Computed values

Q: What does PET-OMat-S (machine-learned potential) give for SnSiC [Imm2] (on the lattice of GeSiC) (remark: without LO-TO splitting)?
A: The highest phonon wavenumber at q = 0 (without LO–TO splitting) is 756 cm⁻¹.